Computed values

Q: What does DFT-r2SCAN give for the sodium chromium selenide NaCr$_5$Se$_8$ [C2/m]?
A: The m$_h$* along the heaviest direction is 10.9 m₀, the hole density-of-states effective mass is 1.78 m₀, the separation ΔE between the top valence band and the next lower band at the hole band edge is 0.06 eV and the minimum VB1–VB2 splitting over states near the VBM is 0.03 eV.